4-atom Co cluster on θ-TaN(0001) with a full layer of NH in the sites of the next N, lowest flat-lying form by GGA-PBEsol (remark: an idealized termination) → minimum Co-Co interatomic distance in the cluster 2.35 Å, min. distance to a surface nitrogen atom 1.77 Å, qB(cluster) 1.25 e, net Hirshfeld spin moment of the cluster 0.0 μ_B, binding energy of the cluster to the surface, relative to the free cluster in the same frozen geometry (positive if bound) 8.53 eV